DFT results

amorphous phase of InGaZnO$_4$ (3 K/ps quench), O atom (bonded to 2 Ga and 1 Zn; 2.92 Å from the defect) at an O vacancy holding one H (charge -1; as H on metal; the missing O was bonded to 1 Ga and 2 Zn; nearest metals Ga at 1.8 Å, Zn at 2.0 Å, Zn at 2.7 Å, Ga at 3.0 Å and Ga at 3.3 Å) by DFT (r2SCAN) (remark: not checked against measurements; a learned potential made the glass; metals trap two of the electrons, and in HSE06 such forms are almost never as stable as charge +1; includes a lasting rearrangement of the glass; without the cell's charged background, about 0.2 eV higher per unit of positive charge; with the core hole its sign may differ) => ΔE$_B$(O 1s, initial state) with respect to the pristine-film O average -0.07 eV, O 1s binding energy shift in the initial-state approximation, relative to the same atom without the defect -0.46 eV